According to r2SCAN, a Ga atom (bonded to 5 O at 1.91 to 1.98 Å) in amorphous InGaZnO4 (cooled at 3 K/ps) (defect-free, quenched sample 4) (remark: such values missed their lab check; a learned potential made the glass; the sign means little, as η is near 1) has a C_Q(⁷¹Ga) of 10.1 MHz and a η_Q of 0.91.